crystal & space group & system & method & remark & result \\
\hline
Mo3NbS7Se & P3m1 & - & DFT (LDA) & - & average DOS within approximately ±0.4 eV of the Fermi level 0.190 states/eV per atom \\
CuP2SbSe6 & C2 & - & DFT (LDA) & - & calculated min. direct gap 0.983 eV \\
PbCdP2 & P-4m2 & at 2 GPa & MACE-MPA-0 (machine-learned potential) & without LO-TO splitting & highest Γ-point phonon frequency 285 cm^-1 \\
elpasolite BiNaCs2F6 & - & - & DFT (LDA) & - & calculated band gap 5.0 eV \\
SnTiSe4 & - & nanosheet, +1% biaxial strain in its plane & PET-OMat-S (machine-learned potential) & - & elastic strain energy 1.671 meV per atom; average in-plane stress (tensile positive) 0.646 N/m \\
SnSc2BaO6 & P4/mmm & - & DFT (PBEsol) & - & atomic volume 13 Å3/atom \\
ZnMg2O3 & P-3m1 & +3% biaxial strain in the (0001) plane & rigid-ion Morse (force field) & - & elastic strain energy 17.55 meV per atom; half-trace of the in-plane stress tensor (compression negative) 9.521 GPa \\
ZnSnCd2O4 & Pm & - & revPBE+D3(BJ) & doubtful: it includes the strain energy of another functional's geometry & E_f -1.1 eV atom⁻¹ \\